First-principles data

Task: estimate the GGA-PBE result for the (11-20) face of trigonal Lu1 O3 Y1 (P3m1) (7.2 Å thick layer).
Answer: γ_surf 1.4 J/m^2

Q: What does GGA-PBE give for the (110) surface of ZnTe (F-43m) (6.6 Å film)?
A: The γ_surf is 0.3 J/m^2.
In experiments on the (110) surface of ZnTe (F-43m), the surface energy is 0.56 J/m² ((110) face, fracture energy, fracture experiments).

Q: What does WC give for the (11-20) face of trigonal As2 Be2 Ca1 (P-3m1) (7.7 Å thick layer) (remark: doubtful: it includes the strain energy of another functional's geometry)?
A: The γ_surf is 0.9 J/m^2.

Q: What does GGA-PBEsol give for the (100) face of orthorhombic perovskite barium zirconium trisulfide (7.1 Å thick layer)?
A: The γ_surf is 0.5 J/m^2.

Task: estimate the SevenNet-l3i5+D3(BJ) (machine-learned potential) result for the (11-20) surface of CuAlNCl (P3m1) (8.1 Å film).
Answer: γ_surf 1.1 J/m^2

Task: estimate the TPSS result for the (110) face of B3 zinc monoxide (8.0 Å thick layer) (remark: doubtful: it includes the strain energy of another functional's geometry).
Answer: γ_surf 0.9 J/m^2

Task: estimate the GGA-PBEsol result for the (010) face of monoclinic Cu1 In2 (C2/m) (5.2 Å thick layer).
Answer: γ_surf 0.7 J/m^2

Q: What does GGA-PBEsol give for the (010) surface of Hf2ZrTi2N5 (Imm2) (6.6 Å film)?
A: The γ_surf is 1.5 J/m^2.